{"compound": "ordered Ba0.5Ca0.5Br2", "space_group": "P2/c, No. 13", "method": "r2SCAN+rVV10 shifted to the HSE06 gap", "refractive index at 589 nm at 35° to the c axis": 1.81, "refractive index n_b at 589 nm": 1.82, "refractive index at 589 nm in a direction 46° from the a axis": 1.83}
{"compound": "CuAl5", "space_group": "P4/mmm, No. 123", "method": "r2SCAN meta-GGA", "d_NN(Cu–Al) [angstrom]": 2.59, "distance between nearest aluminum atoms [angstrom]": 2.81}
{"compound": "DyHfF7", "space_group": "P21, No. 4", "method": "r2SCAN meta-GGA", "m_e* along b [m₀]": 1.6, "electron effective mass along the a axis [m₀]": 1.7, "effective mass of electrons along the ab-plane normal [m₀]": 41}
{"compound": "Au6GaGe2", "space_group": "C2/m, No. 12", "method": "r2SCAN meta-GGA", "5d-projected local density of states at the Fermi level per eV per gold atom": 0.11, "4s-projected local density of states at the Fermi level per eV per gallium atom": 0.11, "4p-projected local density of states at the Fermi level per eV per gallium atom": 0.37, "4s-projected local density of states at the Fermi level per eV per germanium atom": 0.094, "4p-projected local density of states at the Fermi level per eV per germanium atom": 0.51}
{"compound": "TiTa5C6", "space_group": "C2/m, No. 12", "method": "r2SCAN meta-GGA", "reflectance at 450 nm [%]": 30, "reflectance at 550 nm [%]": 42, "reflectance at 633 nm [%]": 57, "reflectance at 650 nm [%]": 58}
{"compound": "Ta6WFe", "space_group": "I4/mmm", "method": "r2SCAN meta-GGA", "incompressibility [GPa]": 210}
{"compound": "DyPdTl", "space_group": "P-62m, No. 189", "method": "r2SCAN meta-GGA", "unscreened Drude plasma energy [eV]": 3.63, "unscreened plasma energy (minimum over polarisation directions) [eV]": 2.77, "lowest-energy plasmon [eV]": 11.45, "solar absorptivity of the opaque material [%]": 44, "VLT (10 nm film) [%]": 24, "width of the hyperbolic region [eV]": 0.00}
{"compound": "Mg8GaAl2", "space_group": "Immm", "method": "r2SCAN meta-GGA", "d_NN(Mg–Ga) [angstrom]": 2.72, "d_NN(Mg–Al) [angstrom]": 2.92, "distance between nearest magnesium atoms [angstrom]": 2.97}
{"compound": "A15 Ta3Sb", "method": "r2SCAN meta-GGA", "incompressibility [GPa]": 199}
{"compound": "MgNiIrSn", "space_group": "F-43m, No. 216", "method": "r2SCAN meta-GGA", "DOS at the Fermi level (SOC included) [per eV per atom]": 0.59}
{"compound": "Tl2BaNp3O12", "space_group": "C2/m, No. 12", "method": "r2SCAN+U", "E_f [eV per atom]": -2.48}
{"compound": "Gd(NO3)(OH)2", "space_group": "P21, No. 4", "method": "r2SCAN+rVV10", "elastic modulus c44 [GPa]": 27.9, "elastic modulus c55 [GPa]": 24.8, "elastic modulus c66 [GPa]": 51.3, "elastic modulus c15 [GPa]": -6.8, "elastic modulus c25 [GPa]": 1.6, "elastic modulus c35 [GPa]": -13.9}